Calculated properties

Task: estimate the MS-B86bl result for a (110) slab of Hf$_{4}$N$_{5}$Ti (space group I4/m) (10.0 Å film) (remark: doubtful: it includes the strain energy of another functional's geometry).
Answer: surface energy σ 2.24 J m-2

Q: What does PBEsol give for the (10-10) surface of YPo (space group Fm-3m) (3.8 Å film)?
A: The surface energy σ is 0.71 J m-2.

Q: What does PET-MAD-S 1.6 (machine-learned potential) give for a (100) slab of Ag$_{2}$RaSe$_{4}$Sn (space group I222) (10.5 Å film) (remark: doubtful: the cells may differ in a second way, such as a distortion that only some of them made, so their differences needn't come from the stated change)?
A: The surface energy σ is 0.39 J m-2.

Task: estimate the HSE03+SOC result for a (001) slab of BaCa$_{2}$Sn (space group Cmcm) (4.5 Å film) (remark: doubtful: it includes the strain energy of another functional's geometry).
Answer: surface energy σ 0.55 J m-2

Task: estimate the r2SCAN result for the (100) surface of Al5PSb4 (space group I-4) (9.5 Å film) (remark: doubtful: it includes the strain energy of another functional's geometry).
Answer: surface energy σ 1.12 J m-2

Task: estimate the PBEsol result for a (110) slab of CdSb$_{2}$Si (space group I-42d) (4.5 Å film).
Answer: surface energy σ 0.45 J m-2

Q: What does optB88-vdW give for the (100) surface of Ag8Sn3 (space group C2/m) (13.6 Å film) (remark: doubtful: it includes the strain energy of another functional's geometry)?
A: The surface energy σ is 0.81 J m-2.

Task: estimate the HSE06 result for a (110) slab of Hf$_{4}$MoPd (space group P4/mmm) (9.4 Å film) (remark: doubtful: it includes the strain energy of another functional's geometry).
Answer: surface energy σ 1.81 J m-2